Computed values

- CsVS3, (100) slab, film thickness ~10 Å, plane indexed on the ordered lattice, O replacing the outermost S atoms: PBEsol+DMFT largest screened d-shell local moment in the paramagnetic phase 1.000 μB, largest instantaneous d-shell moment m_inst 1.956 μB
- Ir2AuSi2 (space group I4/mmm, tetragonal): BEEF-vdW density of states within about 0.2 eV of the Fermi energy 0.185 states/eV per atom